{"formula": "rhombohedral perovskite lanthanum chromium oxide", "case": "temperature: 600", "xc": "HSE", "remark": "without scattering by spins", "κ_L along the highest-κ_L direction (BTE, HSE06, 600 K) [W/m·K]": 2.21, "orientation-averaged phonon thermal conductivity at 600 K excluding phonon-isotope scattering (BTE with the HSE06 hybrid functional) [W/m·K]": 1.94, "κ_lat (a axis, 600 K, HSE06 BTE) [W/m·K]": 1.80, "lattice thermal conductivity along the b axis at 600 K from the Boltzmann transport equation with HSE06 [W/m·K]": 1.80, "HSE06 lattice thermal conductivity κ_lat in the c direction at 600 K from the phonon Boltzmann equation [W/m·K]": 2.21}
{"formula": "V2SiO5", "sg": "Fddd", "case": "temperature: 600", "xc": "HSE", "remark": "without scattering by spins", "κ_L along the highest-κ_L direction (BTE, HSE06, 600 K) [W/m·K]": 9.32, "orientation-averaged phonon thermal conductivity at 600 K excluding phonon-isotope scattering (BTE with the HSE06 hybrid functional) [W/m·K]": 7.62, "κ_lat (a axis, 600 K, HSE06 BTE) [W/m·K]": 9.32, "lattice thermal conductivity along the b axis at 600 K from the Boltzmann transport equation with HSE06 [W/m·K]": 9.19, "HSE06 lattice thermal conductivity κ_lat in the c direction at 600 K from the phonon Boltzmann equation [W/m·K]": 4.33}
{"formula": "Cr2SiO5", "sg": "No. 141", "case": "temperature: 600", "xc": "HSE", "remark": "without scattering by spins", "κ_L along the highest-κ_L direction (BTE, HSE06, 600 K) [W/m·K]": 16.41, "orientation-averaged phonon thermal conductivity at 600 K excluding phonon-isotope scattering (BTE with the HSE06 hybrid functional) [W/m·K]": 13.41, "κ_lat (a axis, 600 K, HSE06 BTE) [W/m·K]": 16.41, "lattice thermal conductivity along the b axis at 600 K from the Boltzmann transport equation with HSE06 [W/m·K]": 16.41, "HSE06 lattice thermal conductivity κ_lat in the c direction at 600 K from the phonon Boltzmann equation [W/m·K]": 7.25}